1. CsO (Fm-3m), at a pressure of 1 GPa: PBE+D3(BJ) mean density of states in a window of roughly ±0.2 eV centred on E<sub>F</sub> 2.316 states/eV per atom, avg. Fermi velocity v<sub>F</sub> 2.217 10⁵ m/s
2. SnSi3C2Ge2 (Cm): GFN1-xTB (tight binding) mean density of states in a window of roughly ±0.2 eV centred on E<sub>F</sub> 0.033 states/eV per atom, polycrystalline shear modulus in the Voigt-Reuss-Hill approximation 55.89 GPa, aggregate Young's modulus Y (VRH) 143.8 GPa, Poisson's ratio ν<sub>H</sub> in the Hill approximation 0.286, H<sub>V</sub> (empirical estimate) 8.439 GPa, polycrystalline longitudinal sound velocity 6.397 km s⁻¹
3. WMoGe<sub>2</sub>Si<sub>2</sub> (Cm), (010) in-plane biaxial strain of +1.2%: DFT (PBEsol) mean density of states in a window of roughly ±0.2 eV centred on E<sub>F</sub> 0.175 states/eV per atom, ΔE vs. the undeformed cell 5.588 meV per atom, ⟨σ<sub>∥</sub>⟩ (tension positive) 5.141 GPa
4. SiAl5 (C2/m), on the lattice of GaAl5: DFT (PBEsol) (remark: doubtful) mean density of states in a window of roughly ±0.2 eV centred on E<sub>F</sub> 0.443 states/eV per atom
5. CuGaO<sub>2</sub> (P6<sub>3</sub>/mmc), with the lattice vectors of CuInO<sub>2</sub>: DFT (PBE) (remark: doubtful) mean density of states in a window of roughly ±0.2 eV centred on E<sub>F</sub> 0.056 states/eV per atom
6. Fe<sub>2</sub>CoPtNi<sub>4</sub> (Pmm2): DFT (PBEsol) mean density of states in a window of roughly ±0.2 eV centred on E<sub>F</sub> 0.691 states/eV per atom, spin polarisation near the Fermi level -52.13 %, largest local spin magnetic moment μ<sub>spin</sub> 2.876 μ_B
7. SnIn2Se2Te2, sheet: r2SCAN meta-GGA mean density of states in a window of roughly ±0.2 eV centred on E<sub>F</sub> 0.298 states/eV per atom
8. InPbS (R-3m), at a pressure of 1 GPa: rev-vdW-DF2 mean density of states in a window of roughly ±0.2 eV centred on E<sub>F</sub> 0.560 states/eV per atom
9. ordered Sn<sub>0.5</sub>Ge<sub>0.5</sub> (F-43m), strained +0.75% in shear between [110] and [001]: optB88-vdW mean density of states in a window of roughly ±0.2 eV centred on E<sub>F</sub> 0.068 states/eV per atom, ΔE vs. the undeformed cell 0.151 meV per atom, σ<sub>shear</sub> 0.223 GPa
10. Co<sub>3</sub>Au<sub>5</sub> (P4mm): DFT-LDA mean density of states in a window of roughly ±0.2 eV centred on E<sub>F</sub> 1.035 states/eV per atom, spin polarisation near the Fermi level -66.31 %, largest local spin magnetic moment μ<sub>spin</sub> 1.742 μ_B
11. Ni<sub>2</sub>In<sub>3</sub> (P-3m1), at a pressure of 6 GPa: r2SCAN meta-GGA mean density of states in a window of roughly ±0.2 eV centred on E<sub>F</sub> 0.289 states/eV per atom
12. IrCo2Ni (P4/mmm), at 16 GPa: DFT (PBE) mean density of states in a window of roughly ±0.2 eV centred on E<sub>F</sub> 1.507 states/eV per atom, avg. Fermi velocity v<sub>F</sub> 2.645 10⁵ m/s, spin polarisation near the Fermi level -29.44 %, largest local spin magnetic moment μ<sub>spin</sub> 1.339 μ_B
13. PbSiCSn (R3m): r²SCAN+rVV10 mean density of states in a window of roughly ±0.2 eV centred on E<sub>F</sub> 0.346 states/eV per atom, avg. Fermi velocity v<sub>F</sub> 8.579 10⁵ m/s
14. HfNbN<sub>2</sub> (P-6m2), at a pressure of 15 GPa: DFT (PBE) mean density of states in a window of roughly ±0.2 eV centred on E<sub>F</sub> 0.329 states/eV per atom, avg. Fermi velocity v<sub>F</sub> 4.757 10⁵ m/s
15. AgInBi (Imm2), +2% [010] uniaxial strain, lateral dimensions fixed: r2SCAN meta-GGA mean density of states in a window of roughly ±0.2 eV centred on E<sub>F</sub> 0.404 states/eV per atom, avg. Fermi velocity v<sub>F</sub> 10.04 10⁵ m/s, uniaxial tensile stress (negative in compression) 1.255 GPa
16. VO<sub>2</sub>(R): r2SCAN meta-GGA mean density of states in a window of roughly ±0.2 eV centred on E<sub>F</sub> 0.433 states/eV per atom, spin polarisation near the Fermi level 100 %, largest local spin magnetic moment μ<sub>spin</sub> 1.109 μ_B